DFT results

With r²SCAN, we obtain for cobalt incorporated on the manganese sublattice (Co(Mn)) in Nb₆MnAl (Pm-3) (1 of 4 replaced) an electronic DOS in a window of about ±0.4 eV centered on the Fermi energy of 0.730 states/eV per atom.
Calculations on arsenic incorporated on the germanium sublattice (As(Ge)) (site 7 of 7) in Pt₅Ni₃Ge₇Si (Pm) (1 of 21 replaced) with BEEF-vdW yield an electronic DOS in a window of about ±0.4 eV centered on the Fermi energy of 0.330 states/eV per atom.
Calculations on O substituting for P (next to 5 Nb and 1 Ta) in Ta2Nb4As3P3 (Cm) (1 in 9) with r2SCAN+rVV10+SOC yield an electronic DOS in a window of about ±0.4 eV centered on the Fermi energy of 0.255 states/eV per atom.
Calculations on a neutral vacant iridium site (Va(Ir)) in Ti₃Ir₂Pd (P4/mmm) (24-site supercell) with GGA-PBEsol yield an electronic DOS in a window of about ±0.4 eV centered on the Fermi energy of 1.017 states/eV per atom.
With r2SCAN+SOC, we obtain for TaNbWMo (Cmm2) an electronic DOS in a window of about ±0.4 eV centered on the Fermi energy of 0.676 states/eV per atom.
Calculations on Zn substituting for Ni in UNi2P2 (I4/mmm) (1 in 10) with GGA-PBEsol yield an electronic DOS in a window of about ±0.4 eV centered on the Fermi energy of 1.287 states/eV per atom, a spin polarization near EF of 36.52 %, a net spin magnetisation per cell of 7.124 μB and a largest atomic spin magnetic moment of 1.256 μB.
With r²SCAN, we obtain for a neutral vacant indium site (Va(In)) in U₂Rh₂In (P4/mbm) (30-site supercell) an electronic DOS in a window of about ±0.4 eV centered on the Fermi energy of 1.276 states/eV per atom, a spin polarization near EF of 49.04 %, a net spin magnetisation per cell of 24.89 μB and a largest atomic spin magnetic moment of 2.090 μB.
Calculations on Ti₂Ta₅Nb (I4/mmm) with HSE12s yield an electronic DOS in a window of about ±0.4 eV centered on the Fermi energy of 1.269 states/eV per atom.
Calculations on K substituting for La (next to 2 S, 1 Sn and 3 Te) in La6Sn2Te3S (P-1) (1 in 18) with r²SCAN yield an electronic DOS in a window of about ±0.4 eV centered on the Fermi energy of 0.349 states/eV per atom.
With GGA-PBEsol, we obtain for strontium incorporated on the calcium sublattice (Sr(Ca)) in CaYS₂ (P6₃/mmc) (1 of 8 replaced) an electronic DOS in a window of about ±0.4 eV centered on the Fermi energy of 0.337 states/eV per atom.
With GGA-PBEsol, we obtain for arsenic incorporated on the silicon sublattice (As(Si)) (site 1 of 4) in MnFe₃Si₈ (P4/mmm) (dopant: As, 12.5%) an electronic DOS in a window of about ±0.4 eV centered on the Fermi energy of 0.433 states/eV per atom, a spin polarization near EF of 10.09 %, a net spin magnetisation per cell of 0.385 μB and a largest atomic spin magnetic moment of 0.357 μB.
With rMS-RPBEl, we obtain for SnGeSi₅C₃ (Cm) an electronic DOS in a window of about ±0.4 eV centered on the Fermi energy of 0.076 states/eV per atom.